Task: estimate the r2SCAN result for Au replacing Cu in Ba₄Mg₂RhCu in P6̄m2, #187 (1/4 substitution).
Answer: unit cell dimension a 4.667 angstrom, unit cell dimension c 17.55 angstrom, mean dopant-site bond length (CN = 3) 2.743 angstrom and lattice volume change on a per-atom basis 0.268 %

Task: estimate the HSEsol result for Mn substituting for Cr in Ti2CrIr in P4/mmm (25% Mn).
Answer: N(E) within ~0.4 eV of EF 0.328 states/eV per atom and spin polarization near the Fermi level -71.00 %

Task: estimate the PBEsol result for the PtPd₂Ge₄ (112̄0) surface in R3̄m, #166 (9.8 Å thick film).
Answer: surface energy σ 1.07 J/m²

Task: estimate the MS-PBEl result for ScV₂ in I4/mmm, #139.
Answer: N(E) within ~0.2 eV of EF 0.901 states/eV per atom and average vF 2.941 10⁵ m/s

Q: What does PBEsol give for the LaCuGe₂ (001) surface in Cmcm, #63 (6.3 Å thick film)?
A: The work function is 4.10 eV.

Q: What does PBEsol+D3(BJ) give for Bi replacing Se in Ag₂HgGeS₂Se₂ in Fmm2, #42 (1/8 substitution) (remark: doubtful: it includes the strain energy of another functional's geometry)?
A: The substitution energy E_sub is 0.99 eV.

Task: estimate the r2SCAN result for FeCoPd₂AsP in I2₁2₁2₁, #24.
Answer: cell volume per atom 13.2 A^3/atom

Q: What does HISS give for the TiS (100) surface in I4₁md, #109 (11.2 Å thick film)?
A: The conduction band minimum below the vacuum level is 4.09 eV.

Task: estimate the PBEsol+D3(BJ) result for a neutral Al-on-As antisite defect (site 1 of 3) in GaAl₆P₄As₃ in R3m, #160 (vs. pure elements, 42 atoms/cell) (remark: doubtful: it includes the strain energy of another functional's geometry).
Answer: formation energy 3.73 eV

Q: What does PBEsol give for As replacing Sb (site 1 of 2) in Sc₈BiSb₅ in I4̄, #82 (1/10 substitution)?
A: The N(E) within ~0.4 eV of EF is 0.937 states/eV per atom.

Q: What does HSE06 give for LaGa₆Al in P4/mmm, #123?
A: The N(E) within ~0.4 eV of EF is 0.288 states/eV per atom.

Task: estimate the HISS+SOC result for the ordered BaSe₀.₅Te₀.₅ (110) surface in P4/mmm, #123 (6.8 Å thick film).
Answer: calculated VBM–CBM gap 2.80 eV